Simulation summary

We ran PW6B95-D3(BJ)//ωB97X-D3(BJ) on the gas-phase reaction of Ru(CH2CHCH2)2 with Si2H6 giving the oxidative-addition product Ru(CH2CHCH2)2(SiH3)2 (remark: the same calculation in ωB97M-V missed its lab check on activation energies) and found that its transition-state enthalpy at 298 K (relative to the separated reactants, singlet path, step 2 of 2) is -125.9 kJ/mol.